Simulation summary

At the r2SCAN ΔSCF on r2SCAN+rVV10 geometries level, a surface O atom (bonded to 2 La, and to Si of the adsorbate; 0.1 Å above the adsorbate-free surface's top heavy atom) beside reacted SiCl4 (split into Cl3Si (on O) and Cl (on La)) on (0001) face of hexagonal-phase La₂O₃ after hydroxylation, with OH at an areal density of 10.0 nm⁻² (at a coverage of 0.83/nm²) (remark: its lab check passed, but had no case like this; one of several forms of this termination; the surface is metastable, as it has a lower form; other products may be lower; a little less sure, as it converged slowly) shows an O 1s core-level binding energy (CLBE, from the surface's pre-adsorption vacuum level, aligned to one measured peak) of 534.27 eV.
At the r2SCAN ΔSCF on r2SCAN+rVV10 geometries level, a surface O atom (bonded to H and 3 Hf; 3.4 Å below the adsorbate-free surface's top heavy atom) beside reacted HF (split into F (on Hf) and H (on O)) on non-crystalline HfO₂ carrying 6.7 fluorine atoms per nm² of surface (at a coverage of 0.84/nm²) (remark: its lab check passed, but had no case like this; one small patch, and a learned potential made the glass; the surface is metastable, as it has a lower form; other products may be lower) shows an O 1s core-level binding energy (CLBE, from the surface's pre-adsorption vacuum level, aligned to one measured peak) of 538.04 eV, an O 1s binding energy shift relative to the substrate peak of 2.40 eV, an O 1s CLS in the initial-state approximation, relative to the substrate peak of 1.39 eV and a final-state relaxation term in BE(O 1s) − BE(substrate O 1s) of 1.01 eV.
At the HSE06 ΔSCF on r2SCAN+rVV10 geometries level, a surface O atom (bonded to H, and to O of the adsorbate; accepting an H bond from O, donating an H bond to O; 0.5 Å above the adsorbate-free surface's top heavy atom) beside reacted atomic O (turned into HO2 (with OH from the slab, on Si)) on α-quartz SiO₂(101̄0) with 7.6 vicinal silanols per nm² (at a coverage of 0.76/nm²) (remark: its lab check passed, but had no case like this; other products may be lower; less sure, as electrons probably drifted into a level that the hole pulls down) shows an O 1s core-level binding energy (CLBE, from the surface's pre-adsorption vacuum level, aligned to one measured peak) of 539.89 eV and an O 1s binding energy shift relative to the substrate peak of 1.81 eV.
According to HSE06 ΔSCF on r2SCAN+rVV10 geometries, a surface O atom (bonded to 3 Zr, and to Si of the adsorbate; 0.9 Å below the adsorbate-free surface's top heavy atom) beside intact adsorbed SiF4 on monoclinic ZrO₂(1̄11) hydroxylated to 4.5 bridged OH groups/nm² (at a coverage of 0.75/nm²) (remark: its lab check passed, but had no case like this; a bond of the surface opens) has an O 1s core-level binding energy (CLBE, from the surface's pre-adsorption vacuum level, aligned to one measured peak) of 535.25 eV and an O 1s binding energy shift relative to the substrate peak of 0.62 eV.